DFT results

Task: estimate the PBEsol on HSE06 geometries result for a F_{O}-H_{i} pair in corundum (alumina) (charge -1, spin 1/2, about C1 symmetry, nucleus: Al with 6 O at 1.79 to 2.00 Å, 3.22 Å from the atom with the most spin) (remark: this charge is never the stable one).
Answer: quadrupole coupling constant C_Q(²⁷Al) -6.00 MHz and site spin magnetisation (Voronoi-cell integration) 0.011 electrons

Q: What does r2SCAN on HSE06 geometries give for P on N's site in wurtzite AlN in P63mc (charge +1, spin 1/2, about C3v symmetry, nucleus: Al with 4 N at 1.90 to 1.91 Å, 3.1 Å from the atom with the most spin)?
A: The quadrupole coupling constant C_Q(²⁷Al) is 1.18 MHz and the site spin magnetisation (Voronoi-cell integration) is 0.001 electrons.